Simulation summary

Within r2SCAN+rVV10, the reaction Si-Si + HF → Si-F + H-Si of one molecule with one Si-Si bond in amorphous SiO_x network with stoichiometry x = 1.5 (represented by Si44O66) (at one 2.42 Å bond picked for a low transition state, with the attacked Si bonded to 2 O and 2 Si, and the leaving Si to 2 O and 2 Si at angles of 101°, 105° and 125° to the bond) (remark: barely checked against measurements; the glass is a bond-switching model; other bonds change too; probably about 0.2 eV too low, to judge by coupled cluster on molecules) is found to have a reaction barrier measured from the free molecule and the empty glass of 0.57 eV and a barrier height from the molecule's lowest-energy configuration adjacent to the bond of 0.99 eV.

Within DFT-PBEsol, the antipolar Pbca polymorph of HfO2 co-substituted with yttrium (3.12% of metal sites) and scandium (3.12% of metal sites) and compensated by oxygen vacancies (1.56% of oxygen sites) (stress-free, one quasi-random Hf30YScO63 cell) (remark: not checked against measurements) is found to have an energy above the polar orthorhombic phase (Pca2_1) of -12.4 meV per formula unit.

the gas-phase dissociation B(NH3) → B + NH3 was studied in r2SCAN-D4//ωB97X-D3(BJ) (remark: not checked against measurements; the neutral has a lower form), where its bond cleavage energy at 0 K equals 0.74 eV.

Within ωB97M-V//r2SCAN+rVV10, the reaction Sn(hfac)* + 3 F* → Sn vacancy + SnF3(hfac)(g) at a top Sn atom (originally bonded to 6 F) on SnF4 surface with (001) orientation (1.65 nm² cell) (remark: not checked against measurements) is found to have an E_des of the etch product of 4.14 eV.